DFT results

crystal	space group	system	theory	remark	result
zinc-blende indium monoarsenide	F-43m, #216	Er replacing In, charge state q = 0	HSE06 (partly with r2SCAN force constants) + T-matrix and Boltzmann transport	the same calculation in r2SCAN missed its lab check	threshold defect concentration (lowering the lattice thermal conductivity at 300 K by 10%) 6e+18 cm⁻³; threshold defect concentration (lowering the lattice thermal conductivity at 300 K by 50%) 1.4e+20 cm⁻³
vapor-phase conversion of SnCl$_4$ and SiH$_2$I$_2$ into SnCl$_3$I and SiH$_2$ClI by exchange of ligands	-	-	transition-state theory with Eckart tunneling on ωB97M-V//ωB97X-D3(BJ)	not checked against measurements	log10 of the rate constant in cm³ molecule⁻¹ s⁻¹ (100 °C, high-pressure limit) -29.3; log10 of the rate constant in cm³ molecule⁻¹ s⁻¹ (200 °C, high-pressure limit) -26.2; log10 of the rate constant in cm³ molecule⁻¹ s⁻¹ (300 °C, high-pressure limit) -24.2; log10 of the rate constant in cm³ molecule⁻¹ s⁻¹ (400 °C, high-pressure limit) -22.8
[SnF$_3$(OH)$_3$]2− in water	-	octahedral, singlet	ωB97M-V/SMD//B3LYP-D4 with no outer waters	-	Wiberg bond order from Sn to F 0.41; lowest Wiberg bond order from Sn to hydroxide 0.54; highest Wiberg bond order from Sn to hydroxide 0.56
α-As2Te3	C2/m	H on Te's site, on the 4i site with 3 As neighbours at a mean 2.80 Å	DD-RSH-CAM	a lower state may be missing; spin-orbit coupling matters here, and is left out; a charge may not be stable; this method missed its lab check	transition level above valence band (+1/-1) 0.56 eV; transition level below conduction band (+1/-1) 0.05 eV
CoSi2	Fm-3m	free-standing 1.84 nm thick (111) film, 18 atomic layers, both faces Si-terminated and cut 0.77 Å above the next Co layer, with 8.2 F atoms/nm² adsorbed in an ordered layer on the top face	r²SCAN	not checked against measurements; partly reconstructed from the ideal cut	adsorption energy per F atom (against ½ F2, negative if bound, without zero-point energy) -4.22 eV
wurtzite gallium nitride	P6$_3$mc	N$_\text{Ga}$, charge +3, spin 1/2, about Cs symmetry, nucleus: Ga with 4 N at 1.93 to 1.97 Å, 4.96 Å from the atom with the most spin	PBEsol on HSE06 geometries	rough, as it's sensitive to the k-mesh; the isotropic part lacks core polarization	isotropic ⁶⁹Ga hyperfine coupling a -6.13 MHz; axial ⁶⁹Ga hyperfine coupling b (A∥ = a + 2b) 0.61 MHz
gas-phase ion-pair formation e⁻ + BCl(NEt2) → BCl⁻ + NEt2⁺ (rearranged) + e⁻	-	-	B2GP-PLYP-D3(BJ)//ωB97X-D3(BJ)	not checked against measurements	thermochemical threshold energy at 0 K 8.89 eV
adsorbed CCN on Al-terminated Al$_3$Ti(110)	-	-	r2SCAN+rVV10//rev-vdW-DF2	the same calculation in rev-vdW-DF2 missed its lab check	formation energy (against CH4(g), NH3(g) and H2(g)) 3.32 eV
the Si adatom on Si-terminated C49 TiSi2(021)	-	top atoms shifted to the lowest form found in the cut's own cell	RPBE	the same calculation in r2SCAN missed its lab check on pure metals' adatoms; uses lower magnetic states in which it wasn't relaxed	migration barrier (along [100]) 0.36 eV; activation energy of diffusion, formation plus migration (along [100], stoichiometric crystal at 300 °C) 0.71 eV; migration barrier counted from the lowest metastable state on its path (along [100]) 0.34 eV
amorphous Al2O3 with 7.2 OH per nm²	-	N atom (bonded to 2 N) of intact adsorbed benzotriazole, coverage 0.90 per nm²	r2SCAN ΔSCF on r2SCAN+rVV10 geometries	not checked against measurements; one small patch, and a learned potential made the glass; the surface is metastable, as it has a lower form	core-level N 1s binding-energy shift (relative to N bonded to 2 N in gaseous benzotriazole) -0.01 eV; initial-state part of the N 1s shift (relative to N bonded to 2 N in gaseous benzotriazole) 1.04 eV; final-state (screening) part of the N 1s shift (relative to N bonded to 2 N in gaseous benzotriazole) -1.05 eV
gas-phase dissociation GaMe(O2CH) → GaMe + O2CH	-	-	PBE0-D3(BJ)//ωB97X-D3(BJ)	not checked against measurements	bond dissociation energy at 0 K 3.09 eV
molybdenum disilicide (MoSi$_2$)	I4/mmm	C11b structure, under a constant hydrostatic pressure of 8 GPa, in shear on (110) along [1-11], other stresses relaxed, stress and strain counted from the hydrostatic state	RPBE	not checked against measurements	ideal shear strength (first peak of the true stress) 30.3 GPa; engineering shear strain at the peak stress 24.5 %